harmonic transition-state theory on rev-vdW-DF2 predicts that the dissociation of adsorbed Ni(CO)2 into adsorbed Ni(CO) and CO on the Al-terminated NiAl(100) surface (remark: this method missed its lab check on barriers) has a 200 °C forward rate constant, log10(k/s⁻¹) of 5.2, a 300 °C forward rate constant, log10(k/s⁻¹) of 6.6, a 400 °C forward rate constant, log10(k/s⁻¹) of 7.5 and a log10 of the site-normalized backward rate constant in s⁻¹ at unit coverages, 300 °C of 5.1. rev-vdW-DF2 gives the reaction Ru(chd)(CO)3* → Ru(chd)(CO)2* + CO* on Ru(10-15) precovered with 5.9 CO per nm² (1.69 nm² cell, chd: 1,3-cyclohexadiene) (remark: this method missed its lab check on clean surfaces' barriers; any barrier to entering the layer is left out) an apparent activation barrier, referenced to the gas-phase reactant of -3.77 eV. ωB97M-V/C-PCM//B3LYP-D4 predicts that OH⁻-mediated Si–Ge bond scission in the SiGe model cluster Si(OH)3-Ge(GeH3)3 in water (3 further explicit waters, etchant at 1 mol/L, associative path) (remark: this method missed its lab check; in ωB97M-V/SMD it lies below a neighboring minimum, so is no barrier from that side) has a G(TS2) − G(separated reactants) for the Si–Ge bond-breaking step at 25 °C of -20.7 kJ/mol. HSE06-D3(BJ)//r2SCAN+rVV10 predicts that the etch step (*Si)(*SiH)2SiH + H2O(g) + NH3(g) → (*Si)(*SiH)2Si(OH) + H2(g) + NH3(g) (H2O replacing H, with NH3 as the proton's relay) on Si(110) with a single hydrogen atom chemisorbed on each first-layer silicon atom (1.25 nm² cell) (remark: its k-points omit Γ, so the gap may be too wide) has a computed band gap of the thin slab before the reaction step, including surface states of 2.51 eV, a slab HOMO energy vs. vacuum before the reaction step of -5.54 eV, an energy of the lowest unoccupied state of the initial slab, referenced to vacuum of -3.03 eV, a computed E_g of the thin slab at the TS, surface states included of 2.38 eV, a computed E_LUMO − E_HOMO of the reacted thin slab (surface states counted, any gas product removed) of 2.50 eV and a slab HOMO energy vs. vacuum after reaction, with any gas-phase product removed of -5.61 eV. r2SCAN on HSE06 geometries predicts that Be on B's site next to Si on B's site in h-BN (P63/mmc) (at the measured lattice, charge -1, spin 1/2, about C1 symmetry, nucleus: N with 2 B at 1.42 to 1.43 Å and 1 Si at 1.70 Å, 1.7 Å from the atom with the most spin) (remark: this charge is never the stable one) has an e²Qq/h (¹⁴N) of -1.14 MHz and a spin-up minus spin-down electron count in the atom's Voronoi cell of 0.051 electrons. DFT-r2SCAN predicts that O_Sb at the Sb core of the 30° Shockley partial dislocation in Ga1 Sb1 (F-43m) (Burgers vector 1/6⟨112⟩, line along ⟨110⟩, glide plane (111), core structure: glide set, with its core atoms paired along the line, one defect per 17.3 Å of line) has a nearest-neighbour distance of O in the bulk, charge state -1 of 1.96 Å and a Löwdin partial charge of O in the bulk for the -1 charge state of -0.68 e. HSE06+rVV10 on r2SCAN+rVV10 geometries predicts that single V atom on freestanding monolayer 1H-WS2 with one W and three adjacent S atoms removed from the upper face (remark: the same calculation in r2SCAN+rVV10 missed its lab check) has a binding energy at the most stable site, relative to the free atom (positive = bound) of 5.92 eV and a relative energy of the deepest site (zero: adatom on pristine sheet) of -4.40 eV. HSE06 ΔSCF predicts that an added O atom (bonded to 2 Al at 1.75 to 1.85 Å and 1 In at 2.16 Å; 1.8 Å into the amorphous Al2O3 from the interface) at interstitial O (charge -2; 1.8 Å into the amorphous Al2O3 from the interface) in a stack of amorphous InGaZnO4 capped with amorphous Al2O3 (remark: atoms' shifts narrowly missed their lab check; one small model of the interface; includes a wider rearrangement of the stack; atoms move off their sites) has an O 1s CLS vs. mean BE inside defect-free a-Al2O3 of -1.00 eV. r2SCAN+rVV10 predicts that Y-Mo co-doped m-HfO2 (P21/c), 6.25 cat% Y and 3.12 cat% Mo (stress-free, one quasi-random Hf29Y2MoO64 cell) has an effective coordination number of O of 3.4 and an average bond length of O of 2.124 Å. r2SCAN+rVV10 predicts that monoclinic ZrO2 of space group P21/c doped with Sc at a 6.25% cation-site fraction and Cl at a 3.12% anion-site fraction (stress-free, one quasi-random Zr30Sc2O62Cl2 cell) has a ⟨ε^S⟩, static relative permittivity of 20.3, a lowest eigenvalue of the clamped static dielectric tensor of 16.9, a middle principal static relative permittivity at fixed strain of 21.4 and a largest principal static dielectric constant at fixed strain of 22.7. r2SCAN ΔSCF on r2SCAN+rVV10 geometries gives an N atom (in C6H18N3Ti; bonded to 2 C and Ti) of the adsorbed product of the step Ti(NMe2)4 → Ti(NMe2)3* + NMe2* on bare Pt(111) surface (coverage 0.94 per nm²) (remark: its lab check passed, but had no case like this; the program warned about the relaxation's electronic state; the product may have lower forms) a N 1s binding energy (referenced to the Fermi level, calibrated to one measured line) of 397.77 eV. DFT-r2SCAN gives Pb substituting for Al (Pb_{Al}) in alpha-Al2O3 (R-3c) (in its lowest form at each charge) (remark: the supercell may bias an open shell's anisotropy; not checked against measurements) a slope of the defect formation energy versus biaxial strain in the (001) plane (tensile positive) for charge state 0 of -487 meV/% and a ∂E_form/∂ε for [100] uniaxial loading with free lateral relaxation, tensile strain positive, charge 0 of -172 meV/%. RPBE on r2SCAN geometries predicts that Mo migration by the vacancy mechanism in RhAl (Pm-3m) (on Rh's site, paired with a vacancy of Rh) (remark: not checked against measurements; activation energies built on it missed their lab check) has a barrier to long-range 3D migration of 3.21 eV and an energy of the highest solute–vacancy exchange transition state above the lowest-energy solute–vacancy pair of 3.21 eV. LAK on r2SCAN geometries gives an O atom (bonded to 3 In; to 4 In without the defect; 1.56 Å from the defect) at interstitial H (charge -1; as a hydroxyl; nearest metals In at 2.5 Å, In at 2.6 Å, In at 2.8 Å, In at 2.9 Å and In at 3.3 Å) in In2O3 in the amorphous state (remark: such values missed their lab check; a learned potential made the glass; it may ionize in a larger cell; metals trap two of the electrons, and in HSE06 such forms are almost never as stable as charge +1) a NQCC C_Q for ¹⁷O of 1.99 MHz. ωB97M-V/SMD//B3LYP-D4 predicts that the aqueous cleavage of the Si-N bond of Si(OH)3-NH2 (a cluster model of silicon nitride) by H3PO4 (6 further explicit waters, etchant at 1 mol/L, associative path) (remark: this method missed its lab check; ωB97M-V's Si-N barriers are far below those from measured etch rates) has a contribution of the gas-phase electronic energy to Δ‡G at T = 25 °C of 54.0 kJ/mol, a continuum solvation component of the Gibbs free energy barrier at 25 °C of -16.8 kJ/mol, a zero-point vibrational energy (ZPVE) contribution to the Gibbs energy of activation at 25 °C of -9.6 kJ/mol, a thermal enthalpy component of the free energy barrier at 25 °C of 0.4 kJ/mol and a ΔG‡ − ΔH‡ at 25 °C (entropic term, −TΔS‡) of -1.2 kJ/mol. PBE0-D3(BJ) gives the gas-phase reaction Ba(Me-amd)2 + H2O → Ba(OH)(Me-amd) + HMe-amd (Me-amd: N,N'-dimethylacetamidinato) (remark: not checked against measurements) a reaction entropy ΔS_r (298 K, 1 bar) of 41 J/(mol K).